DFT results

Calculations on orthorhombic CuSn₂Y₃ in Pnma, orthorhombic with r²SCAN+rVV10 yield a magnetization M of 0.00 μ_B/atom.